First-principles data

When the O-Si pair (Oᵢ–Si(In)) in cubic indium sesquioxide (charge +2, spin 1/2, on the In site with 6 O at a mean 2.19 Å, about C1 symmetry, nucleus: O with 1 O at 1.32 Å and 1 Si at 1.87 Å, part of the defect and with the most spin) is calculated with DD-PBE0 on HSE06 geometries (remark: the sign means little, as η is near 1), the quadrupole coupling eQVzz/h of ¹⁷O is -13.6 MHz.
When Al incorporated on the Hf sublattice (AlHf) in ordered Hf₀.₅Zr₀.₅O₂ [Pc, monoclinic] (polar orthorhombic phase, Hf and Zr in alternate (001) planes, charge +1, spin 1, about C1 symmetry, nucleus: O with 2 Hf at 2.09 to 2.19 Å, 1 Zr at 2.23 Å and 1 O at 2.26 Å, 4.97 Å from the atom with the most spin) is calculated with r2SCAN on HSE06 geometries (remark: a lower, rearranged state exists), the quadrupole coupling eQVzz/h of ¹⁷O is -4.49 MHz and the net spin on the atom (in its Voronoi cell) is 0.349 electrons.
We ran r2SCAN on HSE06 geometries on interstitial Al in α-Al2O3 [R-3c] (charge +2, spin 1/2, about C3 symmetry, nucleus: O with 4 Al at 1.85 to 1.97 Å, 4.34 Å from the atom with the most spin, mean of 3 alike) (remark: this charge is never the stable one) and found that its quadrupole coupling eQVzz/h of ¹⁷O is 2.08 MHz and its net spin on the atom (in its Voronoi cell) is 0.005 electrons.
When P on O's site in α-quartz SiO2 [P3221] (charge +1, spin 1, about C1 symmetry, nucleus: O with 2 Si at 1.62 to 1.63 Å, 2.87 Å from the atom with the most spin) is calculated with r2SCAN on HSE06 geometries (remark: the ground state is unsure), the quadrupole coupling eQVzz/h of ¹⁷O is -4.65 MHz and the net spin on the atom (in its Voronoi cell) is 0.064 electrons.
We ran r2SCAN on HSE06 geometries on an O vacancy (VO) in baddeleyite-type hafnium dioxide (charge -2, spin 1, on the O site with 4 Hf at a mean 2.20 Å, about C1 symmetry, nucleus: O with 4 Hf at 2.12 to 2.25 Å, 2.25 Å from the atom with the most spin) (remark: the ground state is unsure) and found that its quadrupole coupling eQVzz/h of ¹⁷O is -0.72 MHz and its net spin on the atom (in its Voronoi cell) is 0.121 electrons.
We ran r2SCAN on HSE06 geometries on O on the N site (ON) in sinoite (disilicon dinitride oxide) (charge -2, spin 1/2, about C1 symmetry, nucleus: O with 3 Si at 1.75 to 1.88 Å, part of the defect, 1.78 Å from the atom with the most spin) (remark: this charge is never the stable one) and found that its quadrupole coupling eQVzz/h of ¹⁷O is -2.03 MHz and its net spin on the atom (in its Voronoi cell) is 0.056 electrons.
When an O vacancy (VO) in cubic yttrium(III) oxide [Ia-3, cubic] (charge -1, spin 1/2, about C1 symmetry, nucleus: O with 4 Y at 2.21 to 2.29 Å, 4.54 Å from the atom with the most spin) is calculated with HSE06 (remark: the sign means little, as η is near 1), the quadrupole coupling eQVzz/h of ¹⁷O is 1.08 MHz and the field-gradient asymmetry η is 0.97.
When P incorporated on the Si sublattice (PSi) in HfSiO₄ (hafnium(IV) silicate) [I4₁/amd, tetragonal] (charge -2, spin 1/2, about C1 symmetry, nucleus: O with 1 Si at 1.66 Å and 2 Hf at 2.06 to 2.30 Å, 2.88 Å from the atom with the most spin) is calculated with r2SCAN on HSE06 geometries (remark: this charge is never the stable one), the quadrupole coupling eQVzz/h of ¹⁷O is 3.00 MHz and the net spin on the atom (in its Voronoi cell) is 0.016 electrons.
We ran DD-PBE0 on HSE06 geometries on Cr incorporated on the Ga sublattice (CrGa) in beta-gallia (charge +2, spin 1/2, on the Ga site with 4 O at a mean 1.84 Å, about Cs symmetry, nucleus: O with 1 Cr at 1.69 Å and 1 Ga at 2.14 Å, 1.69 Å from the atom with the most spin) (remark: the sign means little, as η is near 1) and found that its quadrupole coupling eQVzz/h of ¹⁷O is 2.68 MHz.
We ran r2SCAN on HSE06 geometries on Fe on Zn's site in wurtzite ZnO [P63mc] (charge +1, spin 5/2, about C3v symmetry, nucleus: O with 4 Zn at 1.96 to 2.00 Å, 3.21 Å from the atom with the most spin) and found that its quadrupole coupling eQVzz/h of ¹⁷O is 0.22 MHz and its net spin on the atom (in its Voronoi cell) is -0.001 electrons.
We ran r2SCAN on HSE06 geometries on interstitial H next to interstitial H in rutile TiO2 [P42/mnm] (charge 0, spin 1, about C1 symmetry, nucleus: O with 3 Ti at 1.87 to 2.02 Å, 2.02 Å from the atom with the most spin, mean of 2 alike) (remark: the sign means little, as η is near 1) and found that its quadrupole coupling eQVzz/h of ¹⁷O is 1.15 MHz.
We ran DD-PBE0 on HSE06 geometries on C incorporated on the O sublattice (CO) in MgO (magnesium monoxide) (charge +2, spin 1, about C2v symmetry, nucleus: O with 6 Mg at 2.09 to 2.16 Å, 2.78 Å from the atom with the most spin, mean of 4 alike) (remark: this charge is never the stable one; the sign means little, as η is near 1) and found that its quadrupole coupling eQVzz/h of ¹⁷O is 0.96 MHz.